hexagonal ZrMnAs (P6̄2m) was studied in DFT (r2SCAN), where its cell volume per atom equals 16.7 A^3/atom.
hexagonal YCdSi (P6̄m2) was studied in DFT (r2SCAN), where its formation energy equals -0.46 eV/atom.